## Ti3Pt2NiGe3 in Imm2, Al substituting for Ge (next to 2 Ni, 2 Pt and 6 Ti), 1 in 12
PBEsol results
substitution energy E_sub: 0.84 eV

## MnNi2Al4 in R-3m, neutral Mn vacancy, 28-atom cell
MS-PBEl results
density of states within about 0.4 eV of the Fermi energy: 0.364 states/eV per atom
spin polarization P close to the Fermi level: -10.38 %
net spin magnetic moment per cell: 8.604 μ_B
maximum site-projected spin moment: 2.961 μ_B